Calculated properties

We ran HSE06 (partly with r2SCAN force constants) + T-matrix and Boltzmann transport on interstitial N in zinc-blende InP in F-43m (neutral, 1 unpaired electron, 1e20 defects/cm³) (remark: the same calculation in r2SCAN missed its lab check; leaves out scattering by the defect's spin or reorientation; from a small supercell, whose images affect the defect strongly; rough, as an atom is too loosely held to be harmonic) and found that its lattice thermal conductivity κL at 300 K with the defect modeled as a massless force-constant perturbation is 27.5 W m-1 K-1.
When Al(iPr-amd)(CH3)2 adsorbed at the Al-terminated Ni2Al3(10-11) surface (iPr-amd: N,N'-diisopropylacetamidinate) is calculated with optB88-vdW//rev-vdW-DF2 (remark: the same calculation in rev-vdW-DF2 missed its lab check on binding energies; some starts fell apart, so it may be short-lived), the harmonic ΔG_ads at 200 °C, 10 Pa is -0.17 eV, the harmonic ΔG_ads at 300 °C, 10 Pa is 0.19 eV and the harmonic ΔG_ads at 400 °C, 10 Pa is 0.55 eV.
We ran ωB97M-V//ωB97X-D3(BJ) on gaseous CoCp(C2Me2) (name: (2-butyne)(cyclopentadienyl)cobalt) (remark: a ground state's spin is unsure; spin-contaminated) and found that its energy of the relaxed cation relative to the cation at the neutral geometry is -0.72 eV.
We ran transition-state theory on RPBE with r2SCAN+rVV10's prefactor on an isolated Bi adatom at the B-type step (triangular microfacet) on Cu(111) (remark: the same calculation in r2SCAN+rVV10 missed its lab check on barriers) and found that its k_hop,down per path (T = 25 °C) is 210 s⁻¹, its k_hop,down per path (T = 100 °C) is 17000 s⁻¹, its k_hop,down per path (T = 250 °C) is 2.5e+06 s⁻¹ and its k_hop,down per path (T = 400 °C) is 4e+07 s⁻¹.
We ran PBEsol on r2SCAN geometries on one impact of a neutral 35 eV Ar atom on half-monolayer O on Mo(110), (2×1) structure with O in threefold-coordinated hollow sites (θ = 0°, impact point 0.1 Å from the topmost atom, O, trajectory 0.10 Å from O sitting 1.1 Å above the top and 1.65 Å from top-level Mo, T = 0 K, at the instant of maximum force on the projectile) (remark: not checked against measurements; one trajectory, not a mean) and found that its PE vs. resting slab + distant projectile is 15.51 eV.
When the fourth transition state in the aqueous cleavage of the Ti-N bond of Ti(NH2)3-NHTi(NH2)3 (a cluster model of a nitrogen-rich nitride of Ti) by H2O2 (keeping its O-O bond) (3 further explicit waters, etchant at 1 mol/L, a path on which the metal first binds the new group; at this point: Ti-N breaks) is calculated with ωB97M-V/SMD//B3LYP-D4, the WBI(Ti–N_leaving) is 0.03, the net atomic charge of the titanium centre from intrinsic atomic orbitals is 1.27 e and the leaving-nitrogen IAO charge is -0.94 e.
We ran PBEsol on HSE06 geometries on a defect pair of Mn incorporated on the Ga sublattice and Mg incorporated on the Ga sublattice (Mn(Ga)–Mg(Ga)) in wurtzite gallium nitride (charge 0, spin 3/2, about Cs symmetry, nucleus: Mn with 4 N at 1.81 to 1.94 Å, part of the defect and with the most spin) (remark: transition-metal guests' couplings missed their lab check; the orbital term is left out, and may be large) and found that its isotropic part of the manganese-55 hyperfine interaction is -83.9 MHz and its uniaxial hyperfine parameter b of manganese-55 (defined by A∥ = a + 2b) is -38.7 MHz.
We ran rev-vdW-DF2 on atomic F on the Mo/Si-terminated tetragonal MoSi2(110) surface (fluorine in the energetically favored site, area density 1.9 nm⁻²) and found that its imaginary vibrational frequency of F in the fixed host (lowest of three modes) is 11 cm⁻¹, its vibrational wavenumber of F in the frozen host (intermediate mode of three) is 51 1/cm and its F vib. freq. (fixed host, max. of 3 modes) is 496 1/cm.
When Be impurity in molybdenum phosphide in #187 (chemical potentials bounded by the elemental phases or spontaneous vacancy formation, competing compounds not considered) is calculated with RPBE on r2SCAN geometries (remark: the same calculation in r2SCAN missed its lab check), the equilibrium activation energy for diffusion by the P vacancy mechanism, relative to its most stable site (Mo-rich limit) is 3.55 eV and the equilibrium activation energy for diffusion by the P vacancy mechanism, relative to its most stable site (P-rich limit) is 4.95 eV.
We ran LAK on r2SCAN geometries on Si-doped InAlP2 (P-4m2, 3.12% of In sites substituted, 3.4×10²⁰ cm⁻³) (neutral dopants arranged periodically in an ordered alloy, fixed undoped r2SCAN cell, without spin-orbit interaction) (remark: the same calculation in HSE06 missed its lab check) and found that its calculated ΔEg (undoped host, same electron density, jellium background) is 0.001 eV.
We ran r2SCAN on HSE06 geometries on a defect pair of B incorporated on the Mg sublattice and Al incorporated on the Mg sublattice (B(Mg)–Al(Mg)) in magnesium oxide in #225 (charge +1, spin 1/2, about Cs symmetry, nucleus: B with 3 O at 1.53 Å and 3 Mg at 2.53 Å, part of the defect and with the most spin) (remark: in a test radical the isotropic part was over 25% off the all-electron value) and found that its ¹¹B Fermi contact term A_iso is 695 MHz and its dipolar hyperfine coupling T of ¹¹B (A∥ = a_iso + 2T) is 38.3 MHz.
When adsorbed Cl2 on bare Ni(111) (coverage 1.20 per nm², reacted: split into 2 × Cl (on Ni), 1 Cl-Cl bond opened) is calculated with r2SCAN+rVV10, the shortest adsorbate–surface Cl–Ni distance is 2.28 angstrom.
When gaseous SiF2Cl (name: chlorodifluorosilyl radical) is calculated with binary-encounter-Bethe (BEB) theory on G0W0 levels//ωB97X-D3(BJ) (remark: not checked against measurements), the 100 eV total electron ionisation (EI) cross-section is 7.82 Å², the 200 eV total electron ionisation (EI) cross-section is 6.58 Å², the 500 eV total electron ionisation (EI) cross-section is 4.06 Å² and the 1000 eV total electron ionisation (EI) cross-section is 2.51 Å².
When polar o-Hf0.5Zr0.5O2 with 12.5% of the cations replaced by La and 3.12% of the O sites left vacant as compensation (polar-phase (001) in-plane lattice, ε∥ = -2%, this phase in its lowest-energy epitaxial orientation, single quasirandom Hf14Zr14La4O62 supercell) is calculated with DFT (LDA) (remark: not checked against measurements), the min(apc, bpc, cpc) is 4.966 angstrom, the intermediate pseudo-cubic cell parameter is 5.123 angstrom and the largest pseudocubic lattice parameter is 5.266 angstrom.
When O hopping between interstitial positions in N5Ta4 in #87 (H2O/H2 atmosphere with 1 bar of each gas, along the fastest direction [001], extrapolated from the dilute regime assuming no compound forms) is calculated with PBEsol + harmonic transition-state theory on rescaled r2SCAN geometries and vibrations (remark: not checked against measurements), the log10 permeability in atoms/(m·s) at 100 °C is -52.4, the log10 permeability in atoms/(m·s) at 400 °C is -20.0 and the log10 permeability in atoms/(m·s) at 800 °C is -4.9.
When an O atom (bonded to 2 In, 1 Ga and 1 Zn; 3.41 Å from the defect) at interstitial H (charge -1; as a hydroxyl; nearest metals Zn at 2.2 Å, Ga at 2.2 Å, In at 2.7 Å, Zn at 2.8 Å and Ga at 3.1 Å) in a-In–Ga–Zn–O with cation ratio In:Ga:Zn = 1:2:1 is calculated with LAK on r2SCAN geometries (remark: such values missed their lab check; a learned potential made the glass; metals trap two of the electrons, and in HSE06 such forms are almost never as stable as charge +1), the NQCC C_Q for ¹⁷O is -0.68 MHz.
When a defect pair of an O interstitial and interstitial H (O(i)–H(i)) in m-hafnium oxide (spin magnetic moments of 0 and 1 μB in charge states +1 and 0, respectively, metastable in charge state 0) is calculated with DFT (r2SCAN) (remark: one charge is never the lowest (negative U); from an extrapolated curve; such barriers missed their lab check, and real ones can be far lower), the ΔEb for electron capture, q = +1 (classical, from potential energy curves along the configuration coordinate) is 0.02 eV and the ΔEb for e⁻ capture (Marcus), initial charge state +1 is 0.00 eV.
When the third transition state in the aqueous cleavage of the Ge-Ge bond of Ge(GeH3)(OH)2-GeH3 (a cluster model of germanium) by OH⁻ (6 further explicit waters, etchant at 1 mol/L, associative path; at this point: H transfer) is calculated with ωB97M-V/SMD//B3LYP-D4, the net atomic charge of the germanium centre from intrinsic atomic orbitals is 1.31 e and the leaving-germanium IAO charge is -0.08 e.
When outward diffusion of N at the Rh(100) surface (the most weakly bound atom of an adsorbed layer of 10.4 N atoms/nm² (6 per cell), with the others left on the surface, from its most stable site up to 2.15 Å deep to that on the surface) is calculated with r2SCAN+rVV10 on rescaled rev-vdW-DF2 geometries (remark: not checked against measurements; a whole plane shifted sideways, so it may depend on the slab's size; metastable, as a structure with one of the layer's atoms under the surface lies lower; a lower route may have been missed), the overall activation energy (no ZPE) is 0.48 eV.
When a surface O atom (bonded to H and Si, and to Ti of the adsorbate; 3.3 Å below the adsorbate-free surface's top heavy atom) beside intact adsorbed TiBr4 on α-cristobalite SiO2 (101) with a trimethylsiloxy grafting density of 2.4 nm⁻² and a surface OH density of 2.4 nm⁻² (θ = 0.61 nm⁻²) is calculated with PBEsol ΔSCF on r2SCAN+rVV10 geometries (remark: its lab check passed, but had no case like this; one of several forms of this termination), the BE(O 1s) relative to E_vac of the surface prior to adsorption (single-line experimental calibration) is 538.15 eV and the O 1s CLS relative to the substrate component is 0.93 eV.
We ran rev-vdW-DF2 on an ordered monolayer of the phosphonic acid C11H23O3P (R-PO(OH)2 → RPO3H* + ½ H2, R = undec-10-enyl) on pristine Al(111) (grafting density 3.63 molecules/nm², 1 per simulation cell) (remark: this kind of calculation missed its lab check; such changes were mostly too negative; a thicker slab binds a little more weakly) and found that its Φ_coated − Φ_uncoated is -1.52 eV.
We ran r2SCAN on HSE06 geometries on Zn incorporated on the Ti sublattice (Zn(Ti)) in tetragonal strontium titanate (charge -1, spin 1/2, about C1 symmetry, nucleus: O with 2 Ti at 1.89 to 2.08 Å and 3 Sr at 2.70 to 2.79 Å, 5.1 Å from the atom with the most spin) (remark: this charge is never the stable one; some of the distortion may be the host's own) and found that its spin density integrated over the atom's Voronoi cell is 0.050 electrons.
When Er incorporated on the Si sublattice (Er(Si)) in 4H-silicon carbide in #186 (4H, Si(k) site, q = +1, 2 unpaired electrons, phonon scattering by free carriers neglected, 1e20 defects/cm³, T = 300 K, relaxation-time approximation) is calculated with r2SCAN + T-matrix and Boltzmann transport (remark: this method missed its lab check on dopants that give free carriers; the defect's scattering is probably a little low; leaves out scattering by the defect's spin or reorientation; rough, as its electronic state depends on the k-points; sensitive to a small gap between the defect's levels), the phonon frequency f_50 at 50% of the accumulated κph is 5.6 THz and the phonon mean free path at 50% cumulative thermal conductivity is 100 nm.
When Al(C2H5)Cl* dissociation to Al(C2H5)* + Cl* on the RuAl(110) surface exposing both Al and Ru is calculated with r2SCAN+rVV10//rev-vdW-DF2 (remark: the same calculation in rev-vdW-DF2 missed its lab check; the slab's lower magnetic state isn't used), the forward barrier Ea,fwd, referenced to the adsorbed reactant is 0.14 eV.
We ran DFT-PBEsol on the band of the in-plane vibration of H bonded to three Ru (the lower in wavenumber of 2 such; one mode per cell) at the reacting site after the step RuCp2 → C10H9Ru* + H* (RuCp2 dissociates at a C-H bond of a ring) on Ru(0001) + 1/4 ML O (hcp hollows, 2×2) (simulation cell of 1.0 nm²) (remark: such values missed their lab check in r2SCAN+rVV10; the product may have lower forms) and found that its ν̃_harm is 733 1/cm.
We ran r2SCAN+rVV10 on one NO molecule in amorphous SiO2 with one OH group to six Si (modelled as Si36O75H6) (at one cell's lowest site, centred 3 Å from the nearest atom of the undisturbed glass, closest contact N to O 3.00 Å, at rest) (remark: the glass is a bond-switching model; the search can miss sites where the gas takes an electron or reacts) and found that its highest harmonic frequency from the guest-only partial Hessian is 1990 1/cm, its 2nd highest harmonic normal-mode frequency of the gas species with the glass network fixed is 160 1/cm, its 3rd highest harmonic normal-mode frequency of the gas species with the glass network fixed is 130 1/cm, its 4th highest harmonic vibrational wavenumber of the guest in the rigid glass is 100 1/cm, its 5th highest harmonic vibrational wavenumber of the guest in the rigid glass is 80 1/cm and its 6th highest harmonic vibrational wavenumber of the guest in the rigid glass is 60 1/cm.
We ran r2SCAN with HSE06 band edges on interstitial H (H(i)) in ordered Mg0.25Zn0.75Se in #215 (alloy with an ordered atomic arrangement) (remark: a lower state may be missing) and found that its maximum stable charge state is 1 e and its minimum stable charge q_min is -1 e.
We ran PBEsol with a finer k-mesh on r2SCAN+rVV10 geometries on a short-circuited W(110)/HfO2(001)/W(110) capacitor with a polar Pca2_1 film (8 cation planes thick, bcc W strained to fit the film, abrupt single-domain model, polarization counted from cubic fluorite, with 1/2 N added for each outermost cation at its top interface, polarized toward the top interface) (remark: not checked against measurements; includes any change in the interface's reconstruction) and found that its energy relative to the stoichiometric interface (N2 reference at 0 K, uncorrected) is -2.05 eV per N added.
When the oxidation of the Si–Ge bond in SiH2(OH)-GeH3 (a cluster model of SiGe) by aqueous H2O2 in the presence of F⁻ (alternative pathway (not the lowest found), stepwise oxidation, +3 explicit H2O, 1 M etchant preassociated) is calculated with ωB97M-V/SMD//B3LYP-D4 (remark: this method missed its lab check; ωB97M-V's barriers for Ge and SiGe are far above those from measured etch rates), the Gibbs free energy barrier at 25 °C (largest rise from the reactants or any preceding minimum) is 70.1 kJ mol⁻¹.
We ran r2SCAN with semicore states on a Ga atom (bonded to 5 O at 1.84 to 2.27 Å) in a-In–Ga–Zn–O with cation ratio In:Ga:Zn = 2:3:1 (undefected host, quenched structure no. 8) (remark: such values missed their lab check; a learned potential made the glass) and found that its gallium-71 quadrupolar coupling C_Q is 18.7 MHz.
We ran PBEsol on r2SCAN geometries on one impact of a neutral 25 eV H atom on (2×1)-reconstructed silicon (100) surface with one hydrogen atom bonded to each dimer atom (straight down the normal, aimed 1.92 Å off the Si atom sitting 1.2 Å below the top and 0.14 Å off the Si atom sitting 2.5 Å below the top, slab at 0 K, at the point of strongest force on the projectile) (remark: not checked against measurements; the pseudopotentials make the closest collision's repulsion too low; one trajectory, not a mean) and found that its PE vs. resting slab + distant projectile is 22.57 eV.
When a top Zn atom (originally bonded to 4 Cl) carrying 1 tfac (the surface has 1 Cl fewer; tfac = trifluoroacetylacetonate) on δ-ZnCl2(100) (1.82 nm² cell) is calculated with r2SCAN+rVV10, the Zn Bader charge is 1.24 e, the Q_Bader(ligands, total) is -0.68 e, the Δz(Zn), outward positive is -0.15 angstrom, the shortest Zn–surface bond length is 2.25 angstrom and the residual coordination number of the Zn atom to the surface is 3.